Computed values

PBEsol gives AgAuPdSn (1 0 0) in Pmn2₁ (film thickness 7.0 Å) a theoretical band gap E_g of 0.00 eV.